First-principles data

| Formula | Symmetry | Case | Method | Remark | Result | experiment |
|---|---|---|---|---|---|---|
| Zn6S3Se2Te | P-4m2 | - | DFT (PBEsol) | doubtful | average electronic part of the relative permittivity 7.112; orientation-averaged phonon thermal conductivity at room temperature 12.23 W/m·K; lattice thermal conductivity perpendicular to the c axis at room temperature 13.47 W/m·K; c-axis lattice thermal conductivity at room temperature 9.751 W/m·K; Tr(κ_L)/3 at room temperature with zero isotopic mass variance 12.71 W/m·K; mean long-wavelength refractive index 2.667 | - |
| TaMoCo2 | Pmmm | - | DFT (PBEsol) | - | bulk modulus 261 GPa | - |
| MgCoNi2C | P4/mmm | - | DFT (r2SCAN) | - | cell volume per atom 10.7 Å3/atom | - |
| ScAl2Si | I4/mmm | - | hybrid DFT (HSE06) | - | E_f -0.43 eV atom⁻¹ | - |
| LaSc2Ni | P4/mmm | - | PET-OMat-S (machine-learned potential) | - | bulk modulus 50 GPa | - |
| Sc3Zn2Ga | P4/mmm | - | hybrid DFT (HSE06) | - | calculated energy gap 0.00 eV | - |
| Ca4CdAs | P4/mmm | - | PET-OMat-S (machine-learned potential) | - | lowest zone-center optical phonon frequency (negative if imaginary) 48.47 1/cm | - |
| ScZrCo2 | Cmmm | - | DFT (r2SCAN) | - | density of states within about 0.4 eV of the Fermi energy 0.418 states/eV per atom; DOS spin polarization near E_F 46.02 %; highest Γ-point phonon frequency of the simulation cell 277.1 1/cm; largest single-site spin moment (m_max) 1.276 Bohr magnetons | - |
| Ca4SbTe2Cl | I4/mmm | - | DFT (PBEsol) | - | cell volume per atom 30.0 Å3/atom | - |
| CaF2 | Fm-3m | - | DFT (r2SCAN) | - | aggregate compressional wave velocity V_P 6.855 km/s; transverse acoustic velocity v_T in polycrystalline form 3.738 km/s; Debye temperature from elastic constants 521.3 K | longitudinal speed of sound = 6.68 km/s (fluorite, isotropic polycrystal average), transverse speed of sound = 3760 m/s, or 3.76 km/s, Debye temperature = 474 K (from Debye-type fit to thermal expansion) |
| AgLiTe | Pnma | - | DFT (PBEsol) | - | lowest zone-center optical phonon frequency (negative if imaginary) -49.47 1/cm | - |
| YScIn2N4 | P-42m | - | DFT (r2SCAN) | - | a 5.069 Å; c 4.958 Å; ρ 5.468 g cm⁻³; average nearest-neighbor distance ⟨d_NN⟩ 2.144 Å | - |
| CdPb3Ga4O10 | P1 | - | DFT (PBEsol) | - | conduction-band effective mass 0.69 mₑ | - |
| MgCd2S3 | I-4m2 | - | DFT (r2SCAN) | without LO-TO splitting | highest-frequency Γ mode without LO–TO splitting 352 1/cm | - |
| ordered Na1.25Li0.75O | P-43m | - | DFT (LDA) | - | E_f -1.59 eV atom⁻¹ | - |
| Cd2ZnO3 | Cc | - | SevenNet-0 (machine-learned potential) | - | cell volume per atom 15.3 Å3/atom | - |
| Ba2SrPbPt2O6 | Cm | +0.8% biaxial strain in the (010) plane | DFT (PBEsol) | without LO-TO splitting | highest-frequency Γ mode without LO–TO splitting 616 1/cm | - |
| MgSiO3 post-perovskite | - | - | r2SCAN+rVV10 | - | calculated energy gap 5.99 eV | MgSiO3 (enstatite, Pbca): band gap = 8.8 eV (300 K, normal-incidence specular reflectance) |
| Mg6Pd2Cu | P-3m1 | - | PET-MAD-S 1.6 (machine-learned potential) | - | lowest zone-center optical phonon frequency (negative if imaginary) 38.02 1/cm | - |
| VIr2Zn | P4/mmm | +2% biaxial strain in the (001) plane, other dimensions held | hybrid DFT (HSE06) | - | lowest zone-center optical phonon frequency (negative if imaginary) 61.66 1/cm | - |
| Mg2CdZnTe4 | Pmm2 | +3.38% shear strain between [010] and [100] | evGW0@r2SCAN | - | calculated lowest direct bandgap 2.798 eV | - |
| ordered BeCd0.25Zn0.75Te2 | P3m1 | - | HLE16 | - | calculated lowest direct bandgap 2.163 eV | - |
| AgHg2AlTe4 | I-42m | at 3 GPa | GW (G0W0 from r2SCAN) | - | calculated lowest direct bandgap 1.160 eV | - |
| InTe | Fm-3m | -2.4% biaxial strain in the (111) plane | hybrid DFT (HSE06) | doubtful: the k-mesh, or the interpolation on it, may be too coarse | lowest zone-center optical phonon frequency (negative if imaginary) 79.19 1/cm | - |
| YCuMnGe2 | I-4m2 | -1.5% uniaxial strain along [110] | hybrid DFT (HSE06) | without LO-TO splitting | highest-frequency Γ mode without LO–TO splitting 259 1/cm | - |
| SiPtO4 | I41md | - | SevenNet-l3i5 (machine-learned potential) | doubtful: the cell is unstable against strain in DFT | C11 430.7 GPa; C12 37.67 GPa; C13 163.2 GPa; C33 586.5 GPa; C44 126.3 GPa | - |
| Cs2SrMnI5Br | I4mm | - | DFT (PBEsol) | - | directional harmonic mean hole mass ⟨1/m_h*⟩⁻¹ 0.752 mₑ; highest Γ-point phonon frequency of the simulation cell 165.1 1/cm; largest single-site spin moment (m_max) 4.401 Bohr magnetons | - |
| Fr2NaTlF6 | Fm-3m | - | LDA+SOC | - | E_f -2.60 eV atom⁻¹ | - |
| AuSn2 | R-3m | +0.75% shear strain between [11-20] and [0001] | DFT (PBEsol) | - | density of states within about 0.2 eV of the Fermi energy 0.505 states/eV per atom; average Fermi velocity 9.479 10⁵ m/s; strain energy 0.068 meV per atom; shear stress τ 0.093 GPa | - |
| AuO | I41/a | - | hybrid DFT (HSE06) | - | calculated energy gap 1.21 eV | - |
| LaBrI2 | Cmcm | - | rVV10 | - | cell volume per atom 37.4 Å3/atom | - |
| AlP | P42/mnm | -1.5% biaxial strain in the (100) plane | DFT (r2SCAN) | without LO-TO splitting | highest-frequency Γ mode without LO–TO splitting 475 1/cm | - |